DFT results

Formula & Space group & Method & Imaginary part of the dielectric constant due to interband transitions at 0.5 eV & Imaginary part of the dielectric constant due to interband transitions at 0.75 eV & Imaginary part of the dielectric constant due to interband transitions at 1 eV & Imaginary part of the dielectric constant due to interband transitions at 1.25 eV & Imaginary part of the dielectric constant due to interband transitions at 1.5 eV & Imaginary part of the dielectric constant due to interband transitions at 2 eV \\
\hline
Y$_2$MgCu & Cmcm, #63 & r2SCAN & 73 & 48 & 34 & 20 & 17 & 15 \\
Ca$_3$Mg$_7$Cu$_4$ & C2/m, #12 & r2SCAN & 138 & 74 & 39 & 21 & 14 & 6.7 \\